First-principles data

| crystal | symmetry | case | method | remark | γ_surf [J m-2] |
|---|---|---|---|---|---|
| orthorhombic Cd₄Te₃Se | Pmm2 | (0 1 0)-oriented surface | r2SCAN+rVV10 | - | 0.38 |
| cubic PdSc | Pm3̄m | (2 1 1)-oriented surface | r2SCAN+rVV10 | - | 1.67 |
| Hg2Cd2ZnTe5 | I-4m2 | (100) surface | r2SCAN+rVV10 | - | 0.33 |
| SrSbF5 | Pbcm | (010) surface | r2SCAN+rVV10 | - | 0.40 |
| hexagonal Co₃Mn₂Th | P6/mmm | (101̄0)-oriented surface | r²SCAN | - | 1.74 |
| tetragonal In₆ZrCe | P4/mmm | (1 1 1)-oriented surface | PBEsol | - | 0.99 |
| langasite-type ZrGa₅La₃O₁₄ | - | (213̄1)-oriented surface | r²SCAN | - | 1.24 |
| orthorhombic La₅Te₃ | Pnma | (0 1 0)-oriented surface | r²SCAN | - | 0.60 |
| W2MoMn3B4 | Amm2 | (131) surface | r²SCAN | - | 3.16 |
| tetragonal PtNb₂Zr₂ | I4/mmm | (1 1 0)-oriented surface | r2SCAN+rVV10 | - | 2.18 |
| rhombohedral ZnK₄P₂ | R3̄m | (101̄1)-oriented surface | r²SCAN | - | 0.23 |
| tetragonal Al₂Zr₉Sc | P4/mmm | (2 0 1)-oriented surface | r²SCAN | - | 1.73 |
| Zr2TlN | P63/mmc | (20-21) surface | r²SCAN | - | 1.48 |
| Sc3CuSi2 | Pnma | (013) surface | r2SCAN+rVV10 | - | 1.54 |
| tetragonal Fe₄Nb₄Si₇ | I4/mmm | (1 1 0)-oriented surface | r²SCAN | - | 2.29 |
| hexagonal NbZrN₂ | P6₃/mmc | (202̄1)-oriented surface | r²SCAN | - | 1.89 |
| orthorhombic Hf₄O | Cmce | (0 2 1)-oriented surface | r2SCAN+rVV10 | - | 2.40 |
| hexagonal Hf₄InN₃ | P6₃/mmc | (101̄0)-oriented surface | LDA | - | 2.16 |
| monoclinic Al₃PdCa₂ | Cm | (2 0 1̄)-oriented surface | r²SCAN | - | 0.69 |
| monoclinic Zr₅HfC₅ | C2/m | (2 0 1)-oriented surface | r²SCAN | - | 2.12 |
| tetragonal Mg₂CaBaP₂F₂ | P4/nmm | (1 0 3)-oriented surface | r²SCAN | - | 0.64 |
| tetragonal Ba₈As₅Cl | I4̄ | (1 1 0)-oriented surface | r2SCAN+rVV10 | may be polar | 0.64 |
| N6S5 | C2/c | (110) surface | r2SCAN+rVV10 | - | 0.16 |
| ThUC2 | R-3m | (10-14) surface | r²SCAN | - | 1.13 |
| Sr8Hf7VN16 | C2/m | (100) surface | PBEsol | - | 0.71 |
| hexagonal SnY₃N₂ | P6₃/mmc | (101̄2)-oriented surface | r2SCAN+rVV10 | - | 1.48 |
| tetragonal ZnTi₄Ge₇ | I4̄m2 | (1 1 0)-oriented surface | LDA | - | 1.66 |
| theta-TaN | - | (202̄1)-oriented surface | r²SCAN | - | 3.25 |
| orthorhombic Y₅Ge₆ | Cmmm | (1 3 1)-oriented surface | r²SCAN | - | 0.89 |
| rhombohedral Ga₅Ba₆N | R3̄c | (112̄0)-oriented surface | r²SCAN | - | 0.55 |
| cubic Ga₂V₃N | P4₁32 | (1 1 0)-oriented surface | r2SCAN+rVV10 | - | 2.16 |
| tetragonal Pd₈Pu | I4/mmm | (1 0 1)-oriented surface | r²SCAN | - | 1.63 |